DFT results

Formula  Space group  System  Method  Remark  Substitution energy [eV]
Sn3Ge4Si5  Cm  In substituting for Sn (next to 2 Ge, 1 Si and 1 Sn), 1 in 6  PET-OMat-S (machine-learned potential)  -  0.24
Sr2Au  I4/mcm  Cu substituting for Au, 1 in 8  r2SCAN+SOC  doubtful: it includes the strain energy of another functional's geometry  1.83
intermetallic PtPd$_2$Al  I4/mcm  gallium replacing platinum, 1 in every 8 substituted  r²SCAN  -  -0.62
scheelite-type MoSrO$_4$  I4$_1$/a  tantalum replacing molybdenum, 1 in every 4 substituted  WC  doubtful: it includes the strain energy of another functional's geometry  0.17
Y$_3$Sc$_2$GaN$_6$ (yttrium scandium gallium nitride)  Cm  carbon replacing nitrogen (next to 2 Ga, 3 Sc and 1 Y), 1 in every 18 substituted  MACE-MPA-0 (machine-learned potential)  -  2.58
intermetallic NbCo$_3$Ni$_3$Al  Amm2  tin replacing aluminum, 1 in every 4 substituted  AM05  doubtful: it includes the strain energy of another functional's geometry  0.96
LaAgSb (lanthanum silver antimonide)  P6$_3$/mmc  silicon replacing antimony, 1 in every 12 substituted  optB88-vdW  doubtful: it includes the strain energy of another functional's geometry  1.00
intermetallic ScHfRuNi  F$\bar{4}$3m  gold replacing ruthenium, 1 in every 8 substituted  r2SCAN+rVV10  -  0.57
enargite-type Cu$_3$SbS$_4$  -  lead replacing copper (site 1 of 2), 1 in every 12 substituted  BEEF-vdW  doubtful: it includes the strain energy of another functional's geometry  0.16
B2 AlCo  Pm$\bar{3}$m  germanium replacing cobalt, 1 in every 16 substituted  GGA-PBEsol  -  2.67
Zr$_5$Sn$_3$C (zirconium tin carbide)  P6$_3$/mcm  antimony replacing tin, 1 in every 12 substituted  GGA-PBEsol  -  -0.42
InBP2  P3m1  Cd substituting for In (site 1 of 2), 1 in 8  WC  doubtful: it includes the strain energy of another functional's geometry  -0.16
intermetallic MgScIrPt  P4mm  zinc replacing magnesium, 1 in every 8 substituted  GGA-PBEsol  -  0.41
Pb3O4  P42/mbc  Au substituting for Pb (3-fold site), 1 in 12  r2SCAN+rVV10  -  4.00
RbKPb$_2$I$_6$ (rubidium potassium lead iodide)  R3  tellurium replacing iodine (site 1 of 2), 1 in every 18 substituted  r²SCAN  -  2.09
Ca5SbP2  Fmmm  Bi substituting for P, 1 in 8  SevenNet-l3i5 (machine-learned potential)  -  1.36
Sn$_3$Si$_{11}$C$_2$  P3m1  magnesium replacing tin (site 1 of 3), 1 in every 9 substituted  r²SCAN  -  0.17
Sc2Ni5Cu5  Pmmm  La substituting for Sc (next to 10 Cu and 8 Ni), 1 in 4  r²SCAN  -  -0.13
intermetallic Sr$_2$Pt$_3$Sn  R$\bar{3}$m  lanthanum replacing strontium, 1 in every 8 substituted  MS2  doubtful: it includes the strain energy of another functional's geometry  -0.69
intermetallic Ca$_4$Ni  R$\bar{3}$m  cobalt replacing nickel, 1 in every 7 substituted  r2SCAN+rVV10  -  1.23
InGaAlSb$_3$ (indium gallium aluminum antimonide)  P2  thallium replacing indium, 1 in every 4 substituted  r²SCAN  -  0.73
LaNi$_6$Si$_4$ (lanthanum nickel silicide)  P$\bar{6}$m2  indium replacing silicon (9-fold site), 1 in every 12 substituted  r²SCAN  -  1.83
Zr$_2$SbP  P6$_3$/mmc  hafnium replacing zirconium, 1 in every 16 substituted  LAK  doubtful: it includes the strain energy of another functional's geometry  0.40
HfMoN$_2$ (hafnium molybdenum nitride)  P312  indium replacing molybdenum (site 3 of 3), 1 in every 9 substituted  r2SCAN+SOC  doubtful: it includes the strain energy of another functional's geometry  2.87